Simulation summary

According to DFT-PBEsol, the (010) surface of KCO2 (Pbam) (5.5 Å film) (remark: doubtful: it includes the strain energy of another functional's geometry) has a surface energy of 1.46 J/m².

At the DFT-PBEsol level, the (010) Cu₂GeSe₃ surface (Cc) (11.8-Å-thick slab) shows a surface energy of 0.42 J/m².

At the DFT (LDA) level, the (110) fluorite CdF₂ surface (Fm-3m) (11.2-Å-thick slab) shows a surface energy of 0.75 J/m².

At the PET-OMAD-S (machine-learned potential) level, the (110) pyrite-type CoTe₂ surface (8.9-Å-thick slab) shows a surface energy of 0.70 J/m².